crystal  space group  method  result
C28H32CdO9  #5  HSE06  calculated band gap 3.74 eV
FrIBr2  #166  r2SCAN+rVV10  gap slope with pressure -73.1 meV/GPa; calculated gap slope with log volume 1.02 eV; calculated least direct gap slope with log volume 0.52 eV; hydrostatic bulk modulus 13.9 GPa
Zr6PtBi2  #189  r2SCAN  mean interband ε2 from 800 to 2500 nm 34
Ag2CrS2F  #164  r2SCAN  electron mass (in the ab plane) 0.42 m_e; electron mass (along c) 0.28 m_e
MgNi12B5  Immm  r2SCAN  nearest neighbours (B–B) 1.77 Å; nearest neighbours (Ni–B) 1.97 Å; nearest neighbours (Mg–Ni) 2.44 Å
K3LiZr2Te6  #12  r2SCAN+rVV10  calculated band gap 0.96 eV
potassium metasilicate (K2SiO3)  #14  r2SCAN+SOC  valence spin splitting 0.00 meV; valence spin splitting coefficient α 0.00 eV Å; conduction spin splitting 0.00 meV; conduction spin splitting coefficient α 0.00 eV Å
La4ZnSi  F-43m  r2SCAN  mean Bader basin volume (La) 29.7 Å³; mean Bader basin volume (Zn) 30.6 Å³; mean Bader basin volume (Si) 32.7 Å³
A15 tantalum  -  r2SCAN  reflectance (450 nm) 51 %; reflectance (550 nm) 58 %; reflectance (633 nm) 60 %; reflectance (650 nm) 62 %
Au4Zn3Ga  I4/mmm  r2SCAN  bulk modulus 129 GPa
KPbAs  #186  r2SCAN+rVV10  gap slope with pressure 39.1 meV/GPa; calculated gap slope with log volume -1.00 eV; calculated least direct gap slope with log volume -0.68 eV; hydrostatic bulk modulus 25.4 GPa
BaSr2FeO5  #71  HSE06  sizes of the largest moments within atomic spheres (Fe) 3.57 μB